Calculated properties

- polar orthorhombic (Pca21) Hf0.25Zr0.75O2 with La on 12.5% of the cation sites and compensating vacancies on 3.12% of the O sites, stress-free, one quasi-random Zr21Hf7La4O62 cell: r²SCAN+rVV10 (remark: the polar phase is strongly distorted) mean net Bader charge of La 2.15 e, mean net Bader charge of Zr 2.68 e, mean net Bader charge of Hf 2.72 e, mean net Bader charge of O -1.35 e